Simulation summary

We ran optB88-vdW//rev-vdW-DF2 on the reaction Ir(C2H4)2(acac)* → Ir(C2H4)(acac)* + C2H4* on Ir(111) precovered with 5.6 CO per nm² (1.61 nm² cell, acac: acetylacetonate) (remark: the same calculation in rev-vdW-DF2 missed its lab check on clean surfaces' barriers; it binds differently on the clean surface; the clean surface's value is doubtful) and found that its ΔE_a,app (covered − clean), with gas-phase reference states is 0.99 eV.

When the reaction Rh(hfac)(CO)2* → Rh(hfac)(CO)* + CO* on Rh(211) precovered with 5.6 CO per nm² (1.78 nm² cell, hfac: hexafluoroacetylacetonate) is calculated with optB88-vdW//rev-vdW-DF2 (remark: the same calculation in rev-vdW-DF2 missed its lab check on clean surfaces' barriers; it binds differently on the clean surface), the ΔE_a,app (covered − clean), with gas-phase reference states is 1.52 eV.